| crystal | case | method | magnetic moment from the spin density inside the Al's atomic spheres at a simulation time of 8.59 fs [μ_B] | magnetic moment from the spin density inside the Al's atomic spheres at a simulation time of 17.82 fs [μ_B] | magnetic moment from the spin density inside the Al's atomic spheres at a simulation time of 25.88 fs [μ_B] | magnetic moment from the spin density inside the Al's atomic spheres at a simulation time of 35.66 fs [μ_B] | magnetic moment from the spin density inside the Al's atomic spheres at a simulation time of 43.9 fs [μ_B] | magnetic moment from the spin density inside the Al's atomic spheres at a simulation time of 54.2 fs [μ_B] |
|---|---|---|---|---|---|---|---|---|
| bare Al(110) | recoil ejection of Al from the surface, kick along the outward normal to the Al atom, which has 11 Al-Al bonds to the surface and lies 1.28 Å below the highest atom, 0.90 nm² cell at 0 K, one trajectory after a recoil of 5.462 eV | r2SCAN molecular dynamics | 0.00 | 0.00 | 0.00 | 0.00 | 0.00 | 0.00 |